Relaxed structures from a DFT study of the aqueous oxidation of the Si-H bond of Si-H at a corner of a ten-atom cage cut from silicon and capped with H, as on a (111) face (a cluster model of silicon) by H2O2 with F⁻; 3 further explicit waters, its parts already together, multistep oxidation

They can include metastable forms and fragments. Learned potentials proposed many of the starting structures.

The reactants' complex (1 F, 24 H, 5 O and 10 Si atoms, charge -1, singlet), relaxed in B3LYP-D4 in a continuum of water:
40
pbc="F F F"
Si -0.5 1.597 1.866
Si -2.416 0.25 1.71
Si -2.357 -1.401 3.377
Si -0.445 -2.734 3.104
Si 1.456 -1.373 3.303
Si 1.424 0.276 1.633
Si 1.401 -0.758 -0.472
Si -0.528 -2.076 -0.691
H -0.55 -2.73 -2.032
Si -2.475 -0.801 -0.388
Si -0.477 -3.728 0.977
O -0.237 0.751 -4.968
O -0.813 0.221 -3.753
F 1.534 3.209 -2.491
O -0.931 2.512 -2.373
O 2.597 3.729 -0.18
O 2.236 1.368 -4.132
H -0.534 2.63 0.794
H -0.482 2.301 3.179
H -3.636 1.092 1.883
H -3.581 -2.246 3.289
H -2.338 -0.765 4.724
H -0.417 -3.794 4.154
H 2.689 -2.199 3.167
H 1.48 -0.734 4.648
H 2.64 1.135 1.751
H 1.465 0.272 -1.54
H 2.601 -1.631 -0.608
H -3.659 -1.703 -0.453
H -2.618 0.215 -1.464
H 0.733 -4.582 0.809
H -1.673 -4.608 0.856
H 0.711 0.932 -4.7
H -0.927 1.043 -3.192
H 0.028 2.813 -2.374
H -1.164 2.395 -1.441
H 2.201 3.494 -1.065
H 2.957 2.898 0.163
H 2.594 0.641 -3.601
H 2.011 2.088 -3.467

The products' complex (1 F, 24 H, 5 O and 10 Si atoms, charge -1, singlet), relaxed in B3LYP-D4 in a continuum of water:
40
pbc="F F F"
Si 2.692 -0.676 2.668
Si 2.227 1.582 2.228
Si 0.634 2.343 3.774
Si -1.331 1.078 3.575
Si -0.855 -1.182 3.988
Si 0.731 -1.943 2.437
Si -0.075 -1.695 0.244
Si -0.602 0.56 -0.193
H -0.669 0.985 -2.487
Si 1.385 1.798 0.046
Si -2.171 1.296 1.394
O -2.533 -1.154 -3.297
O -1.278 0.769 -1.698
F 0.178 1.243 -3.672
O -0.263 -2.822 -3.564
O 1.719 -0.833 -3.388
O -1.523 0.349 -5.439
H 3.232 -0.817 4.049
H 3.729 -1.172 1.72
H 3.477 2.386 2.362
H 0.334 3.781 3.528
H 1.178 2.221 5.156
H -2.346 1.567 4.554
H -0.327 -1.345 5.372
H -2.104 -1.987 3.878
H 1.035 -3.381 2.698
H -1.274 -2.558 0.047
H 0.982 -2.165 -0.693
H 1.138 3.237 -0.254
H 2.407 1.305 -0.922
H -2.514 2.722 1.131
H -3.427 0.502 1.264
H -2.305 -0.682 -4.131
H 0.456 -2.154 -3.488
H -2.198 -0.541 -2.606
H -1.086 -2.3 -3.437
H 1.165 -0.01 -3.486
H 2.051 -0.803 -2.478
H -0.829 0.709 -4.82
H -1.039 -0.212 -6.062

An intermediate (1 F, 24 H, 5 O and 10 Si atoms, charge -1, singlet), relaxed in B3LYP-D4 in a continuum of water:
40
pbc="F F F"
Si -0.004 1.525 2.005
Si -1.942 0.241 1.704
Si -1.967 -1.502 3.273
Si -0.111 -2.866 2.845
Si 1.756 -1.565 3.402
Si 1.905 0.176 1.837
Si 2.105 -0.711 -0.332
Si 0.063 -1.449 -1.223
H 0.136 -2.57 -2.214
Si -2.029 -0.667 -0.465
Si -0.02 -3.306 0.531
O 0.955 -0.418 -3.638
O -0.036 -0.183 -2.594
F 0.712 3.634 -3.719
O -1.05 2.198 -3.093
O -2.258 3.322 -0.947
O 2.617 1.739 -3.614
H 0.047 2.615 0.985
H -0.044 2.188 3.341
H -3.135 1.12 1.904
H -3.24 -2.266 3.119
H -1.952 -0.957 4.661
H -0.165 -4.062 3.744
H 3.007 -2.375 3.337
H 1.666 -1.016 4.787
H 3.107 1.014 2.135
H 2.8 0.334 -1.143
H 3.066 -1.852 -0.24
H -2.955 -1.838 -0.406
H -2.709 0.335 -1.337
H 1.163 -4.228 0.391
H -1.185 -4.231 0.293
H 1.556 0.37 -3.565
H -0.685 1.291 -2.858
H -0.109 2.978 -3.422
H -1.499 2.557 -2.282
H -2.98 2.767 -0.613
H -1.628 3.37 -0.21
H 3.04 1.78 -2.743
H 2.003 2.509 -3.638
